First-principles data

* (010) Cd3S2Se surface [Imm2], 12.6 Å film: HSE06@PBE valence band maximum below the vacuum level 6.38 eV
* MgZnSSe [P3m1], (11-20) surface, 6.0 Å film: LDA valence band maximum below the vacuum level 6.19 eV
* (11-20) Pb2SSe surface [P3m1], 4.2 Å film: TPSS valence band maximum below the vacuum level 4.73 eV
* (100) InAl2Sb3 surface [Imm2], 8.9 Å film: PBEsol valence band maximum below the vacuum level 4.80 eV
* Ga2BAs3 [P3m1], (11-20) surface, 5.8 Å film: PBEsol valence band maximum below the vacuum level 5.00 eV
* (11-20) hexagonal CsMgCl3 surface, 11.2 Å film: PBE valence band maximum below the vacuum level 6.76 eV
* (010) HfSiO4 surface [Cmmm], 9.8 Å film: PBEsol valence band maximum below the vacuum level 6.83 eV
* (11-20) GaAl2As3 surface [P3m1], 4.0 Å film: LDA valence band maximum below the vacuum level 5.55 eV
* (100) Ga2AlP3 surface [Imm2], 5.8 Å film: LDA valence band maximum below the vacuum level 5.69 eV
* (100) SiGe surface [Pmna], 7.9 Å film, hydrogen-capped: HSE06@PBE valence band maximum below the vacuum level 4.96 eV
* (100) SnGeO4 surface [Cmmm], 12.9 Å film: HSE06@PBE valence band maximum below the vacuum level 9.33 eV
* (0001) CO2 surface [P3121], 4.6 Å film: r2SCAN valence band maximum below the vacuum level 9.71 eV